{"compound": "YCoGe", "space_group": "Pnma", "system": "element: Co", "method": "PBEsol", "Vzz(Co) [10²¹ V/m²]": 3.99, "ηQ(Co)": 0.64, "⁵⁹Co quadrupole coupling constant [MHz]": 40.48, "position of the highest-frequency line in the Co-59 NQR spectrum [MHz]": 8.31}